First-principles data

When BaIrOsO6 (space group Imma) is calculated with DFT-HSE06, the magnitude of the largest Os magnetic moment within atomic spheres is 0.80 μ_B and the magnitude of the largest Ir magnetic moment within atomic spheres is 0.46 μ_B. When orthorhombic Au3RhLa2 (space group #25) is calculated with DFT-r2SCAN, the calculated Eg^SOC is 0.00 eV. When orthorhombic SnPd3Y4 (space group #25) is calculated with DFT-r2SCAN, the average Y Bader charge is 1.64 e, the average Pd Bader charge is -1.69 e and the average Sn Bader charge is -1.51 e. We ran DFT-r2SCAN on orthorhombic IrNb5 (space group #65) and found that its minimum Nb–Ir interatomic distance is 2.79 Å and its shortest Nb–Nb distance is 2.79 Å. We ran DFT-r2SCAN on trigonal Ga6Zr10N (space group #162) and found that its formation energy from the elements is -0.79 eV/atom. When TaFeB4 (space group P6/mmm) is calculated with DFT-r2SCAN, the mean combined spin moment of each Fe atom and the polarization it induces is 2.87 μ_B. We ran DFT-r2SCAN on orthorhombic Ga4CuMnSc2 (space group #38) and found that its shortest Ga–Ga distance is 2.49 Å, its minimum Cu–Ga interatomic distance is 2.51 Å, its minimum Mn–Ga interatomic distance is 2.52 Å, its minimum Sc–Mn interatomic distance is 2.81 Å and its minimum Sc–Ga interatomic distance is 2.84 Å. When Mn3TiP6Te2O24 (space group R3) is calculated with r2SCAN+U, the me* (DOS) is 13 mₑ, the effective DOS Nc (T = 300 K) is 1.2e+21 cm⁻³, the energy offset of the next same-spin conduction band is 0.00 eV, the energy distance to the bottom of the conduction band of opposite spin is 0.00 eV, the hole effective mass is 13 mₑ and the m*_DOS,h is 12 mₑ. When monoclinic C6H16Cl4N4Pt (space group #14) is calculated with r2SCAN+rVV10 shifted to the HSE06 gap, the RI (long-wavelength limit) is 1.79, the electronic part of the relative permittivity (εel) is 3.20, the RI at 589 nm is 1.83, the long-wavelength Δn is 0.067, the birefringence at 589 nm is 0.073 and the νd is 25. We ran DFT-r2SCAN on cubic GaAgCuMg (space group #216) and found that its mean Mg Bader volume is 5.6 Å³, its mean Cu Bader volume is 17.4 Å³, its mean Ag Bader volume is 21.4 Å³ and its mean Ga Bader volume is 17.3 Å³. When tetragonal MnWNb14 (space group #123) is calculated with DFT-r2SCAN, the bulk modulus B0 is 168 GPa. We ran DFT-r2SCAN on rhombohedral Mn4SbSe8 (space group #166) and found that its absolute value of the spin moment μS at the Se site (SOC included) is 0.13 μ_B and its total spin moment M_spin with spin–orbit coupling (SOC) is 15.01 μB per formula unit. When CuIn2S4 (space group Imma) is calculated with DFT-r2SCAN, the volume is 21.4 Å³ per atom. We ran DFT-r2SCAN on LaScNi2Ga2 (space group P-3m1) and found that its resistivity–mean free path product along the worst axis is 16.9 ×10⁻¹⁶ Ω m². When tetragonal CoMn2B2 (space group #127) is calculated with DFT-r2SCAN, the unscreened Drude ħω_p is 3.25 eV, the energy of the lowest-lying plasmon is 23.52 eV, the αs (opaque sample) is 43 %, the visible light transmission (VLT) through a 10 nm film is 23 %, the spectral extent of optical hyperbolicity is 0.00 eV and the mean imaginary dielectric constant ε₂ due to interband transitions at wavelengths of 800 to 2500 nm is 41. We ran DFT-r2SCAN on monoclinic ordered Y2In0.5Ga0.5 (space group #11) and found that its magnetic moment is 0.31 μ_B/atom. When monoclinic Ca2Tl3SbO6 (space group #12) is calculated with r2SCAN shifted to the HSE06 gap, the RI (long-wavelength limit) is 2.46, the electronic part of the relative permittivity (εel) is 6.07, the RI at 589 nm is 2.76, the long-wavelength Δn is 0.089, the birefringence at 589 nm is 0.172 and the direct optical absorption onset E_onset at 1 μm⁻¹ is 2.53 eV. When orthorhombic NbHfAs (space group #62) is calculated with DFT-r2SCAN, the formation energy from the elements is -0.89 eV/atom. We ran r2SCAN+rVV10 on orthorhombic Lu2SeS2 (space group #71) and found that its E above hull is 4 meV atom⁻¹, its cohesive energy (E_coh) is 5.86 eV/atom and its calculated density is 6.50 g/cc. When orthorhombic Ac2BaH8 (space group #71) is calculated with DFT-r2SCAN, the me* (DOS) is 2.9 mₑ, the effective DOS Nc (T = 300 K) is 1.2e+20 cm⁻³, the splitting between the lowest and second-lowest conduction bands is 1.75 eV, the hole effective mass is 0.70 mₑ, the m*_DOS,h is 1.2 mₑ and the 300 K effective density of valence-band states NV is 3.5e+19 cm⁻³. When Cs3Ba4(CO3)3F5 (space group P63mc) is calculated with DFT-r2SCAN, the effective mass of holes in the c direction is 39 mₑ. When monoclinic Ag2OF2 (space group #12) is calculated with DFT-r2SCAN, the elastic stiffness constant C44 is 2.8 GPa, the elastic stiffness constant C55 is 11.7 GPa, the elastic stiffness constant C66 is 1.6 GPa, the elastic stiffness constant C15 is -7.1 GPa, the elastic stiffness constant C25 is -15.3 GPa and the elastic stiffness constant C35 is -14.4 GPa. We ran DFT-r2SCAN on rhombohedral Al2Pt4TiTh (space group #166) and found that its N_6d(EF) of Th in states/(eV·Th atom) is 0.38, its N_5f(EF) of Th in states/(eV·Th atom) is 0.12, its N_3d(EF) of Ti in states/(eV·Ti atom) is 0.51, its N_5d(EF) of Pt in states/(eV·Pt atom) is 0.22 and its N_3p(EF) of Al in states/(eV·Al atom) is 0.22. We ran DFT-HSE06 on monoclinic GeN2H6F4 (space group #14) and found that its calculated lowest direct bandgap is 8.12 eV and its calculated Eg^SOC is 8.05 eV. We ran DFT-r2SCAN on Li2ZnSnS4 (space group Pc) and found that its principal component of the electric field gradient at the zinc site is -0.56 ×10²¹ V/m², its (Vxx − Vyy)/Vzz at the Zn site is 0.31, its magnitude of the Zn quadrupole coupling constant is 1.65 MHz, its Zn NQR frequency ν_NQR (highest line) is 0.487 MHz, its principal component of the electric field gradient at the tin site is 0.81 ×10²¹ V/m² and its (Vxx − Vyy)/Vzz at the Sn site is 0.84. We ran DFT-r2SCAN on filled skutterudite Fe4SrP12 and found that its mean Sr Bader volume is 15.0 Å³, its mean Fe Bader volume is 10.2 Å³ and its mean P Bader volume is 15.3 Å³. We ran r2SCAN+U on orthorhombic TiCr4La4BaO15 (space group #65) and found that its elastic stiffness constant C11 is 347 GPa, its elastic stiffness constant C12 is 132 GPa, its elastic stiffness constant C13 is 103 GPa, its elastic stiffness constant C22 is 354 GPa, its elastic stiffness constant C23 is 102 GPa and its elastic stiffness constant C33 is 370 GPa. We ran DFT-r2SCAN on orthorhombic VBaO3Cl (space group #62) and found that its hole effective mass along [010] is 1.3 mₑ and its effective mass of holes in the c direction is 16 mₑ. We ran r2SCAN+rVV10 shifted to the HSE06 gap on SrZnBr4 (space group I41/a) and found that its ordinary index no at 589 nm (E ⊥ c) is 1.93 and its c-axis refractive index at 589 nm is 1.90. When monoclinic CuK2AsCl6 (space group #5) is calculated with r2SCAN + spin-orbit coupling, the r2SCAN-calculated gap including spin-orbit effects is 1.17 eV. We ran DFT-r2SCAN on hexagonal Al11MgLaO19 (space group #186) and found that its shear modulus is 120 GPa, its E-modulus is 301 GPa, its ν is 0.26, its calculated density is 4.25 g/cc, its bulk modulus under hydrostatic loading is 203 GPa and its Ranganathan–Ostoja-Starzewski anisotropy index is 0.09. In the lab, Al11MgLaO19 (hexagonal, P63/mmc) shows a density of 4.18 g/cm³ (single crystal). In the lab, Al11MgLaO19 (magnetoplumbite, P63/mmc) shows a Young's modulus of 304 GPa. When monoclinic IrRh2Se6 (space group #12) is calculated with DFT-r2SCAN, the shear modulus is 57.3 GPa, the E-modulus is 146 GPa, the ν is 0.28, the calculated density is 8.33 g/cc, the bulk modulus under hydrostatic loading is 104 GPa and the Ranganathan–Ostoja-Starzewski anisotropy index is 0.44.